Compound, Symmetry, System, measured, Functional, Total magnetic moment per atom [μ_B/atom]
β-FeB, "Pnma, #62", "(001) biaxial strain, ε = +2%", "unstrained FeB (FeB type, Pnma): saturation moment per atom = 0.56 μB (bulk magnetic measurements)", PBEsol, 0.59